Computed values

Within an independent-particle absorption spectrum with spin-orbit coupling (r²SCAN, with HSE06's shift), ZnGa4Se5 (P-3m1) (gap: HSE06, wavelength: 589, thickness: 500) is found to have a calculated absorption onset relative to the band gap with spin–orbit coupling of 0.14 eV, a real part of the complex refractive index at 589 nm including spin-orbit effects of 2.82 and a SOC-included refractive-index anisotropy Δn at 589 nm of 0.007.
LiMg11HgAu5Al6O24 (P-1) (gap: HSE06, wavelength: 589, thickness: 500) was studied in an independent-particle absorption spectrum with spin-orbit coupling (r²SCAN, with HSE06's shift), where its calculated absorption onset relative to the band gap with spin–orbit coupling equals 0.26 eV, its real part of the complex refractive index at 589 nm including spin-orbit effects equals 2.59 and its SOC-included refractive-index anisotropy Δn at 589 nm equals 0.723.